pristine W(110), surface W atom (bonded to 10 W, and to N and Ti of the adsorbate; 0.1 Å above the adsorbate-free surface's top heavy atom) beside the adsorbed product of the step Ti(NMe2)3* → Ti(NMe2)2* + NMe2* (earlier: Ti(NMe2)4 dissociates at its bond to NMe2), surface coverage 0.88 nm⁻²; r2SCAN+rVV10 (remark: the product may have lower forms); minimum W–W bond length 2.70 angstrom; maximum W–W bond length 3.22 angstrom; W–N bond length to the adsorbate 2.23 angstrom; W–Ti bond length to the adsorbate 3.10 angstrom